## a-SiO2 (4.1 OH/nm²), bis(ethylbenzene)molybdenum adsorbed on a full inhibitor layer of butylphosphonic acid (bound by BuPO3H2 + OH* → PC4H10O3* + H2O; 3.4 per nm²), less one molecule per cell,, 10 Pa gas pressure, 1.45 nm² cell
transition-state theory on rev-vdW-DF2//r²SCAN+rVV10 results
remark: not checked against measurements; a better pose may have been missed; one patch of a glass that a learned potential made; the slab has a lower form; with estimated vibrations
log10 of the equilibrium fractional coverage by the intact molecule, ignoring reactions (250 °C): -7.4

## dissociative electron capture by gaseous SnH(OH)3 to form the SnH(OH)2⁻ anion and neutral OH
ωB97M-V//ωB97X-D3(BJ) results
remark: not checked against measurements
thermochemical threshold energy at 0 K: 1.51 eV